Formula & Symmetry & System & Method & Remark & Result \\
\hline
BiSbSe3 & - & sheet, -1% uniaxial strain along a shortest lattice vector & DFT-PBE & - & electron affinity 5.00 eV \\
Lu$_2$Ge$_2$O$_5$ & P$\bar{3}$m1, trigonal & under an applied pressure of 8 GPa & DFT-PBEsol & - & mean electron mass 0.31 m_e \\
MnCoPd$_3$Ni$_3$ & P$\bar{4}$m2, tetragonal & -1% [001] uniaxial strain & DFT-PBEsol & - & lattice constant a 3.679 Å; lattice constant c 7.325 Å; density 10.20 g/cm³; mean distance to the nearest neighbour 2.531 Å; shortest distance from Co to its first shell of neighbours 2.500 Å; longest distance from Co to its first shell of neighbours 2.602 Å \\
NbCrCN & P3m1 & on the lattice of NbWCN & DFT-r2SCAN & doubtful & density of states within about 0.2 eV of the Fermi level 0.170 states/eV per atom; mean Fermi velocity 2.396 10⁵ m/s \\